Calculated properties

- CaO₂(1 0 -1) surface in #15: r2SCAN E_vac − E_VBM 5.0 eV
- Al₂Sr₃O₆ in #18: HSE06 theoretical minimum vertical gap between the valence and conduction bands 5.32 eV, calculated density 4.07 g/cc, formation energy ΔE_cp relative to the most competing phases 4 meV per atom [measured: Al2Sr3O6 (Pa-3): band gap 6.3 eV]